Calculated properties

According to WC, α-GeTe (No. 160) (biaxially strained by +1.5% in the (0001) plane) has a strain energy of 3.720 meV/atom and a mean in-plane stress (negative in compression) of 1.414 GPa. According to PBEsol, palladium cobalt boride (PdCo2B) (No. 62) (using the FeCo2B cell parameters) has a calculated electronic band gap of 0.00 eV. According to PBE, Mn6InGaC2 (P4/mmm) (-1.5% biaxial strain in the (001) plane) has a unit-cell parameter a of 3.803 Å, a c lattice constant of 7.927 Å, a mass density of 7.795 g/cm^3, a mean distance to the closest neighbouring atom of 2.073 Å, a shortest Mn–neighbor distance in the first coordination shell of 1.906 Å and a d_max from Mn to its first coordination shell of 2.002 Å. At the PBE+U level, lithium manganese tantalum oxide (Li2MnTa2O7) (No. 63) shows a unit-cell parameter a of 18.33 Å, a unit cell dimension b of 5.397 Å and a c lattice constant of 5.604 Å. According to LDA, diamond-cubic Ge (Fd-3m) has a νH of 0.198, a Vickers hardness (empirical model) of 8.301 GPa, an aggregate compressional wave velocity VP of 5.144 km/s, a transverse sound velocity vt of the polycrystalline aggregate of 3.155 km/s and a ΘD (elastic) of 370.9 K. As measured, it has a Poisson's ratio of 0.28, a Knoop hardness of 7.65 GPa (diamond, 300 K), a longitudinal speed of sound of 5.4 km/s (low frequency), a transverse speed of sound of 3.26 km/s and a Debye temperature of 374 K (pure). According to PBEsol, lutetium vanadium chromium oxide (Lu2VCrO6) (No. 123) has a near-Fermi-level density of states (DOS, window half-width ≈ 0.2 eV) of 0.348 states/eV per atom, a DOS spin polarization near EF of 29.15 % and a highest spin magnetic moment among all atomic sites of 2.288 μ_B. At the rVV10 level, molybdenum rhenium selenide (MoReSe4) (No. 187) shows a density of states at the Fermi energy of 0.551 states/eV per atom, a DOS spin polarization near EF of 25.10 % and a highest spin magnetic moment among all atomic sites of 0.431 μ_B. At the PET-OMAD-S (machine-learned potential) level, ordered PtSi0.75Ge0.25 (No. 6) shows a formation enthalpy of -0.68 eV per atom. According to LDA, a sheet of Ga3TeSeS has an electron effective mass of 0.20 m0. According to RPBE, Au (Im-3m) has a ⟨vF⟩ of 13.62 10⁵ m/s, an elastic modulus C11 of 112.6 GPa, an elastic modulus C12 of 121.6 GPa and an elastic modulus C44 of 47.12 GPa. According to PBEsol, magnesium sulfide (MgS) (No. 186) has a mass density of 2.076 g/cm^3, a mean distance to the closest neighbouring atom of 2.445 Å, a unit-cell parameter a of 4.009 Å, a c lattice constant of 12.96 Å and a ⟨d⟩ from the Mg site to its 4 NNs of 2.447 Å. When MgS (Fm-3m) is measured, the density is 2.66 g/cm³ (calculated from X-ray cell). According to PBE, a nanosheet of CuAlAsI (+2.4% in-plane biaxial strain) (remark: doubtful) has a work function Φ of 4.30 eV.